Simulation summary

| Formula | Space group | Case | Method | Remark | Result |
|---|---|---|---|---|---|
| TaNO | I41md | -4.5% biaxial strain in the (001) plane | r²SCAN | - | energy relative to the unstrained cell 58.49 meV/atom; mean in-plane stress, positive in tension -14.61 GPa |
| AgInAt4 | I-4 | +0.8% (001) biaxial strain | r²SCAN | - | energy relative to the unstrained cell 0.109 meV/atom; mean in-plane stress, positive in tension 0.047 GPa |
| cubic magnesium peroxide | - | -1.5% (001) biaxial strain | MS-PBEl | - | energy relative to the unstrained cell 4.276 meV/atom; mean in-plane stress, positive in tension -4.336 GPa |
| GaAl2N3 | P4/nmm | +2.4% (110) biaxial strain | r²SCAN | - | energy relative to the unstrained cell 12.50 meV/atom; mean in-plane stress, positive in tension 9.191 GPa |
| Ba4SeTe3 | Pmmm | -2.4% biaxial strain in (001), no Poisson relaxation | r2SCAN+D4 | - | energy relative to the unstrained cell 19.30 meV/atom; mean in-plane stress, positive in tension -2.143 GPa |
| Cs4Sn3PbSb4 | P3m1 | -1.6% (10-10) biaxial strain | r²SCAN | - | energy relative to the unstrained cell 2.420 meV/atom; mean in-plane stress, positive in tension -0.576 GPa |
| InGaB2N4 | I-42m | under uniaxial strain of -1.6% in the [001] direction | PET-OMat-S (machine-learned potential) | - | energy relative to the unstrained cell 2.557 meV/atom; uniaxial stress, positive in tension -5.189 GPa |
| Ag3AsSe4 | P-43m | -0.8% biaxial strain in the (111) plane | r²SCAN | - | energy relative to the unstrained cell 0.688 meV/atom; mean in-plane stress, positive in tension -0.523 GPa |
| Ti3MoCuNi | I4/mmm | -1% (110) biaxial strain | CHGNet 0.3.0 (machine-learned potential) | - | energy relative to the unstrained cell 0.816 meV/atom; mean in-plane stress, positive in tension -0.855 GPa |
| Ag2VPO6 | C2/m | +1% (010) biaxial strain | GGA-PBEsol | - | energy relative to the unstrained cell 0.814 meV/atom; mean in-plane stress, positive in tension 1.041 GPa |
| Cd3Zn2Se2Te3 | Imm2 | +2% (010) biaxial strain | r²SCAN | - | energy relative to the unstrained cell 6.011 meV/atom; mean in-plane stress, positive in tension 1.599 GPa |
| Ta2PtPd | Cmmm | +1.5% (001) biaxial strain | optB88-vdW | doubtful | energy relative to the unstrained cell 10.03 meV/atom |
| InGa3Te3S | P3m1 | +2% biaxial strain in (0001), no Poisson relaxation | SCAN+rVV10 | - | energy relative to the unstrained cell 6.667 meV/atom; mean in-plane stress, positive in tension 1.898 GPa |
| Al5N2P2Sb | R3m | +2.25% uniaxial strain along [11-20], other dimensions held | GGA-PBEsol | - | energy relative to the unstrained cell 3.910 meV/atom; uniaxial stress, positive in tension 3.067 GPa |
| In5As4Sb | R3m | under uniaxial strain of -1.5% in the [11-20] direction | r²SCAN | - | energy relative to the unstrained cell 1.340 meV/atom; uniaxial stress, positive in tension -1.046 GPa |
| Mg4SSe2Te | P-4m2 | under uniaxial strain of +0.8% in the [110] direction | PET-OMat-S (machine-learned potential) | - | energy relative to the unstrained cell 0.188 meV/atom; uniaxial stress, positive in tension 0.259 GPa |
| Cs2ZrBr5I | I4mm | +1.6% biaxial strain in (100), no Poisson relaxation | rev-vdW-DF2 | - | energy relative to the unstrained cell 1.818 meV/atom; mean in-plane stress, positive in tension 0.464 GPa |
| zinc-blende mercury telluride | - | -2.4% (001) biaxial strain | rVV10 | - | energy relative to the unstrained cell 3.858 meV/atom; mean in-plane stress, positive in tension -0.716 GPa |
| D03 Cu3Al | - | under uniaxial strain of -1% in the [001] direction | HSE06 | doubtful: the k-mesh, or the interpolation on it, may be too coarse | energy relative to the unstrained cell 0.001 meV/atom; uniaxial stress, positive in tension -0.319 GPa |
| In4Se3S | R3m | under uniaxial strain of -0.5% in the [11-20] direction | rVV10 | - | energy relative to the unstrained cell 0.121 meV/atom; uniaxial stress, positive in tension -0.255 GPa |
| ZnTe (zinc telluride) | F-43m | [001], [110] shear strain component = +4.5% | Stillinger-Weber (force field) | - | energy relative to the unstrained cell 4.171 meV/atom; shear stress 1.050 GPa |
| Ga2AlTe3 | C2/m | under uniaxial strain of +2.4% in the [010] direction | PET-OMat-S+D3(BJ) (machine-learned potential) | - | energy relative to the unstrained cell 3.011 meV/atom; uniaxial stress, positive in tension 1.313 GPa |
| Ga5AlP2As4 | R3 | under uniaxial strain of +1.2% in the [1-100] direction | LDA | - | energy relative to the unstrained cell 1.174 meV/atom; uniaxial stress, positive in tension 1.449 GPa |
| AgInGeSe4 | I-4 | +1.5% strain along [001], no Poisson relaxation | MACE-MPA-0 (machine-learned potential) | - | energy relative to the unstrained cell 0.879 meV/atom; uniaxial stress, positive in tension 0.684 GPa |